Calculated properties

formula, space group, system, theory, remark, result
Ta-Pt-Ni compound Ta2Pt4Ni3, C2/m, "(001) surface plane, slab thickness = 22.6 Å", SG4, doubtful: it includes the strain energy of another functional's geometry, surface energy 2.76 J/m²
HfIrRhSn, I-4m2, "neutral Ir vacancy, 32-atom cell", r2SCAN+SOC, "doubtful: the average over energy may be far from the value at the Fermi level itself, and can even change the other way", density of states within about 0.4 eV of the Fermi level 0.290 states/eV per atom